{"formula": "Co4EuCeSi4", "sg": "P4/mmm", "xc": "r²SCAN", "n(Eu 4f) per atom summed over filled states": 6.7, "mean energy of the filled europium 4f states measured from the Fermi level [eV]": -0.50, "n(Co 3d) per atom summed over filled states": 8.0, "mean energy of the filled cobalt 3d states measured from the Fermi level [eV]": -1.97, "n(Si 3p) per atom summed over filled states": 2.9, "mean energy of the filled silicon 3p states measured from the Fermi level [eV]": -3.32}
{"formula": "PdBa2PoO6", "sg": "Fm-3m", "xc": "r²SCAN", "n(Ba 5p) per atom summed over filled states": 5.9, "occupied Ba 5p band center relative to the valence band maximum [eV]": -11.72, "n(Pd 4d) per atom summed over filled states": 7.9, "occupied Pd 4d band center relative to the valence band maximum [eV]": -3.79, "n(Po 6p) per atom summed over filled states": 1.5, "occupied Po 6p band center relative to the valence band maximum [eV]": -5.91}
{"formula": "LaNiZnN", "sg": "P4/nmm", "xc": "r²SCAN", "n(La 5d) per atom summed over filled states": 1.7, "mean energy of the filled lanthanum 5d states measured from the Fermi level [eV]": -2.68, "n(La 4f) per atom summed over filled states": 0.2, "mean energy of the filled lanthanum 4f states measured from the Fermi level [eV]": -2.22, "n(Ni 3d) per atom summed over filled states": 8.9, "mean energy of the filled nickel 3d states measured from the Fermi level [eV]": -1.90}
{"formula": "SnY3B", "sg": "Pm-3m", "xc": "r²SCAN", "n(B 2p) per atom summed over filled states": 2.6, "mean energy of the filled boron 2p states measured from the Fermi level [eV]": -1.26}
{"formula": "AlSc2Ge", "sg": "P21/m", "xc": "r²SCAN", "n(Sc 3d) per atom summed over filled states": 1.8, "mean energy of the filled scandium 3d states measured from the Fermi level [eV]": -1.45, "n(Al 3p) per atom summed over filled states": 2.5, "mean energy of the filled aluminum 3p states measured from the Fermi level [eV]": -2.37, "n(Ge 4s) per atom summed over filled states": 1.3, "mean energy of the filled germanium 4s states measured from the Fermi level [eV]": -8.87}
{"formula": "AlGa3Ir4La2", "sg": "P-4m2", "xc": "r²SCAN", "n(Ga 4s) per atom summed over filled states": 1.1, "mean energy of the filled gallium 4s states measured from the Fermi level [eV]": -7.18, "n(Ga 4p) per atom summed over filled states": 2.1, "mean energy of the filled gallium 4p states measured from the Fermi level [eV]": -3.41, "n(Al 3p) per atom summed over filled states": 1.9, "mean energy of the filled aluminum 3p states measured from the Fermi level [eV]": -3.80}
{"formula": "Au4Cu2La3", "sg": "C2/m", "xc": "r²SCAN", "n(Au 5d) per atom summed over filled states": 9.6, "mean energy of the filled gold 5d states measured from the Fermi level [eV]": -4.95}
{"formula": "Nb10Si6B", "sg": "P-31m", "xc": "r²SCAN", "n(Nb 4d) per atom summed over filled states": 4.3, "mean energy of the filled niobium 4d states measured from the Fermi level [eV]": -2.76, "n(Si 3p) per atom summed over filled states": 2.8, "mean energy of the filled silicon 3p states measured from the Fermi level [eV]": -3.69, "n(B 2p) per atom summed over filled states": 2.4, "mean energy of the filled boron 2p states measured from the Fermi level [eV]": -3.11}